Computed values

According to rMS-RPBEl, La2BiAs in R-3m has a N(E) within ~0.2 eV of EF of 0.147 states/eV per atom. At the PBEsol level, Ga4 Sn1 in C2/m shows a N(E) within ~0.2 eV of EF of 0.353 states/eV per atom, a direction-averaged Drude plasma frequency of 7.689 eV and a ρ × λ (directional average) of 10.08 10⁻¹⁶ Ω m². According to MS0, Y2 Zn2 Zr3 in R3m (remark: doubtful: the average over energy may be far from the value at the Fermi level itself, and can even change the other way) has a N(E) within ~0.2 eV of EF of 0.528 states/eV per atom. At the PBEsol level, Ag2 Ni1 Si1 in P6_3/mmc shows a N(E) within ~0.2 eV of EF of 0.472 states/eV per atom, a VRH shear modulus G of 45.82 GPa, an aggregate Young's modulus Y (VRH) of 123.3 GPa, an elastic stiffness constant C11 of 212.5 GPa, an elastic stiffness constant C12 of 129.7 GPa and an elastic stiffness constant C13 of 107.2 GPa. At the HSE06 level, Ge2 Hg1 Ni1 Y1 in I-4m2 (+0.75% (001) biaxial strain) shows a N(E) within ~0.2 eV of EF of 0.190 states/eV per atom, an elastic strain energy of 1.083 meV atom⁻¹ and an average in-plane normal stress (+ tensile, − compressive) of 1.142 GPa. At the r²SCAN level, C3 Ta4 Ti2 in P31m shows a N(E) within ~0.2 eV of EF of 0.726 states/eV per atom. At the LDA level, InGeSb in P63mc shows a N(E) within ~0.2 eV of EF of 0.441 states/eV per atom. At the r²SCAN level, Li2AgZn in P4/mmm (at 6 GPa) shows a N(E) within ~0.2 eV of EF of 0.281 states/eV per atom.